Simulation summary

BaAuZn2Si (I4mm) by WC => density of states within about 0.2 eV of the Fermi level 0.372 states/eV per atom
orthorhombic Au1 Pd1 (No. 51) by N12 => density of states within about 0.2 eV of the Fermi level 0.651 states/eV per atom, mean Fermi velocity 4.082 10⁵ m/s
TiTa2Nb5 (I4/mmm) by r2SCAN+SOC => density of states within about 0.2 eV of the Fermi level 1.539 states/eV per atom
tetragonal Te1 Ti2 (No. 139) by DFT (r2SCAN) => density of states within about 0.2 eV of the Fermi level 0.685 states/eV per atom, mean Fermi velocity 4.105 10⁵ m/s, Drude plasma energy (mean over directions) 4.306 eV, Drude plasma energy (in the basal plane) 4.049 eV, Drude plasma energy (along c) 4.778 eV, resistivity times mean free path, ρλ (mean over directions) 12.02 10⁻¹⁶ Ω m²